{"formula": "a-GaZnO (Ga:Zn = 2:1)", "case": "O atom (bonded to 3 Ga; 2.88 Å from the defect) at an O vacancy (charge 0; the missing O was bonded to 2 Ga and 1 Zn; nearest metals Ga at 1.4 Å, Ga at 1.6 Å, Zn at 2.4 Å, Ga at 3.1 Å and Ga at 3.3 Å)", "xc": "HSE06 on r2SCAN geometries", "remark": "such values missed their lab check; a learned potential made the glass", "nuclear quadrupole coupling constant C_Q of ¹⁷O [MHz]": 6.30}
{"formula": "amorphous InGaZnO_x (In/Ga/Zn molar ratio 1/3/6)", "case": "O atom (bonded to 1 In, 1 Ga and 1 Zn; 3.78 Å from the defect) at an O vacancy holding two H (charge 0; as two H on metals; the missing O was bonded to 3 In and 1 Zn; nearest metals Zn at 2.3 Å, In at 2.3 Å, In at 2.4 Å, In at 2.5 Å and In at 3.0 Å)", "xc": "r2SCAN meta-GGA", "remark": "such values missed their lab check; a learned potential made the glass", "nuclear quadrupole coupling constant C_Q of ¹⁷O [MHz]": 4.78, "η (EFG)": 0.88}
{"formula": "a-InZnO (In:Zn = 1:3)", "case": "O atom (neighbours Zn at 1.95 Å (which has 4 O), Zn at 2.12 Å (4 O), In at 2.19 Å (5 O), In at 2.35 Å (6 O); 2.2 Å from the defect) at an O vacancy (charge +2; the missing O was bonded to 1 In and 4 Zn; nearest metals Zn at 2.0 Å, Zn at 2.1 Å, Zn at 2.3 Å, In at 2.4 Å and Zn at 3.0 Å)", "xc": "LAK on r2SCAN geometries", "remark": "such values missed their lab check; a learned potential made the glass; includes a lasting rearrangement of the glass", "nuclear quadrupole coupling constant C_Q of ¹⁷O [MHz]": 2.51, "η (EFG)": 0.63}
{"formula": "amorphous In-Ga-Zn oxide (In:Ga:Zn = 2:1:3)", "case": "O atom (bonded to 3 In and 1 Ga; 3.93 Å from the defect) at interstitial H (charge -1; as a hydroxyl; nearest metals Zn at 2.4 Å, Ga at 2.4 Å, Zn at 2.4 Å, Zn at 2.7 Å and Ga at 3.1 Å)", "xc": "r2SCAN meta-GGA", "remark": "such values missed their lab check; a learned potential made the glass; it may ionize in a larger cell; metals trap two of the electrons, and in HSE06 such forms are almost never as stable as charge +1", "nuclear quadrupole coupling constant C_Q of ¹⁷O [MHz]": -1.91, "η (EFG)": 0.69}
{"formula": "amorphous In-Ga-Zn oxide (In:Ga:Zn = 1:3:2)", "case": "O atom (bonded to 2 Ga and 1 Zn; 3.87 Å from the defect) at an O vacancy (charge 0; the missing O was bonded to 2 Ga and 1 Zn; nearest metals Ga at 1.5 Å, Ga at 1.6 Å, Zn at 1.9 Å, Ga at 3.5 Å and Zn at 3.5 Å)", "xc": "HSE06 on r2SCAN geometries", "remark": "such values missed their lab check; a learned potential made the glass", "nuclear quadrupole coupling constant C_Q of ¹⁷O [MHz]": 5.88}
{"formula": "amorphous InGaZnO_x (In/Ga/Zn molar ratio 2/3/1)", "case": "O atom (bonded to 2 In and 2 Ga; to 1 In and 2 Ga without the defect; 2.54 Å from the defect) at interstitial H (charge -1; as H on metal; nearest metals Ga at 1.5 Å, Ga at 2.5 Å, Ga at 2.7 Å, In at 2.9 Å and In at 3.2 Å)", "xc": "LAK on r2SCAN geometries", "remark": "such values missed their lab check; a learned potential made the glass; usually not the lowest form at this charge", "nuclear quadrupole coupling constant C_Q of ¹⁷O [MHz]": 3.44}
{"formula": "amorphous InGaZnO_x (In/Ga/Zn molar ratio 4/1/1)", "case": "O atom (neighbours Ga at 1.93 Å (which has 4 O), Ga at 2.08 Å (4 O), In at 2.13 Å (6 O), In at 2.21 Å (6 O); 2.58 Å from the defect) at interstitial H (charge -1; as H on metal; nearest metals Ga at 1.6 Å, In at 2.8 Å, In at 3.1 Å, In at 3.3 Å and Ga at 3.3 Å)", "xc": "r2SCAN meta-GGA", "remark": "such values missed their lab check; a learned potential made the glass; usually not the lowest form at this charge", "nuclear quadrupole coupling constant C_Q of ¹⁷O [MHz]": 1.75, "η (EFG)": 0.14}
{"formula": "a-InZnO (In:Zn = 2:1)", "case": "O atom (bonded to 2 In and 1 Zn; 3.35 Å from the defect) at interstitial H (charge -1; as a hydroxyl; nearest metals In at 2.4 Å, In at 2.5 Å, Zn at 2.6 Å, In at 2.7 Å and In at 2.8 Å)", "xc": "LAK on r2SCAN geometries", "remark": "such values missed their lab check; a learned potential made the glass; it may ionize in a larger cell; metals trap two of the electrons, and in HSE06 such forms are almost never as stable as charge +1; includes a lasting rearrangement of the glass; the sign means little, as η is near 1", "nuclear quadrupole coupling constant C_Q of ¹⁷O [MHz]": -4.00}